Simulation summary

- InP (F-43m) with Cd on 6.25% of the In sites (1.2×10²¹ cm⁻³), periodic array of neutral dopants, at the undoped r2SCAN+rVV10 lattice, no spin-orbit coupling: TASK on r2SCAN geometries (remark: not checked against measurements) band velocity relative to the undoped band's (corrected for the array's band folding, at the Fermi surface) 0.98, spectral weight kept by the unfolded band (at the Fermi surface) 84 %, share of the band on Cd (at the Fermi surface) 5.1 %, share of the band on the replaced atom before doping (at the Fermi surface) 1.6 %
- amorphous mixed oxide of indium, gallium and zinc in the atomic proportions 2:2:1, O atom (bonded to 2 In, 1 Ga and 1 Zn at 1.83 to 2.47 Å), defect-free, melt-quenched sample 8: r2SCAN meta-GGA (remark: such values missed their lab check; a learned potential made the glass) quadrupole coupling C_Q of ¹⁷O 4.13 MHz, field-gradient asymmetry η 0.44
- bare α-Al<sub>2</sub>O<sub>3</sub> (0001) substrate, C atom (in C4H12NSi; bonded to 3 H and N; one of 2 alike) of reacted SiMe2(NMe2)2 (split into C4H12NSi (on Al and O) and C2H6N (on Al)), coverage = 0.73/nm2: r2SCAN+rVV10 (remark: other products may be lower) bond length C-H 1.09 Å, bond length C-N 1.49 Å, height above the adsorbate-free surface's top heavy atom 2.7 Å
- RuO<sub>4</sub> on unpassivated InP(110), coverage 0.68 per nm², reacted: split into RuO3 (on In and P) and O (on In and P), 1 Ru-O bond opened: r2SCAN+rVV10 (remark: this method missed its lab check; other products may be lower) reactive adsorption energy from the gas (negative if exothermic) -4.48 eV
- beta-gallia, Zn dopant on a Ga site, charge +1, spin 1, on the Ga site with 4 O at a mean 1.84 Å, about Cs symmetry, nucleus: O with 3 Ga at 1.87 to 2.03 Å, 2.37 Å from the atom with the most spin, mean of 2 alike: HSE06 hybrid DFT net p spin on the atom (in its PAW sphere) 0.206 electrons
- reaction Ir(acac)(CO)2(g) + 6 O2(g) → Ir(s) + 7 CO2(g) + 3/2 H2(g) + 2 H2O(g), acac: acetylacetonate: rev-vdW-DF2 (remark: this method missed its lab check, putting depositions too far uphill) electronic reaction energy -24.96 eV, reaction free energy with each gas at 1 bar (200 °C) -27.01 eV, reaction free energy with each gas at 1 bar (300 °C) -27.40 eV, reaction free energy with each gas at 1 bar (400 °C) -27.80 eV
- amorphous mixed oxide of indium, gallium and zinc in the atomic proportions 5:1:6, O atom (bonded to 2 In and 2 Zn at 1.95 to 2.42 Å), defect-free, melt-quenched sample 3: LAK on r2SCAN geometries (remark: such values missed their lab check; a learned potential made the glass) quadrupole coupling C_Q of ¹⁷O 2.50 MHz
- gaseous Ge(OH)(OtBu), name: (tert-butoxo)(hydroxo)germanium: ωB97M-V//ωB97X-D3(BJ) Ge 4p share of the extra electron's orbital in the relaxed anion 85 %, O 2p share of the extra electron's orbital in the relaxed anion 8 %, share of the extra electron's orbital in the relaxed anion that lies outside the free atoms' occupied shells 4 %, root-mean-square radius of the extra electron's orbital in the relaxed anion 2.1 Å
- bare monoclinic WO3(001), ordered monolayer of the carboxylic acid C12H24O2 (R-COOH → RCOO* + H*, R = undecyl, H* on a surface anion), 3.69 molecules per nm², 2 per cell: rev-vdW-DF2 (remark: protons moved, so the layer isn't quite the equation's product) number of gauche bonds in the tails 0 per cell, mean number of bonds to the surface 1 per molecule, mean bond length from the molecule's O to the surface's W 2.24 Å
- Ru substituting for Rh at the Σ5 (310)[001] symmetric tilt grain boundary in CsCl-type RhAl, one solute atom per 0.84 nm²: DFT (PBEsol) (remark: not checked against measurements) segregation energy from a substitutional site in bulk RhAl (negative if bound) (most stable site) 0.16 eV
- amorphous In-Ga mixed oxide with a molar In-to-Ga ratio of 3:1, O atom (bonded to 2 In and 1 Ga; 3.66 Å from the defect) at an O vacancy (charge 0; the missing O was bonded to 3 In; nearest metals In at 1.8 Å, In at 2.2 Å, In at 2.3 Å, In at 2.8 Å and Ga at 3.8 Å): LAK on r2SCAN geometries (remark: such values missed their lab check; a learned potential made the glass) quadrupole coupling C_Q of ¹⁷O 2.71 MHz
- isolated neutral F–Hg diatomic system, lowest-energy spin-unrestricted solution found: scalar-relativistic r2SCAN expectation value of S² (2 Å apart) 0.76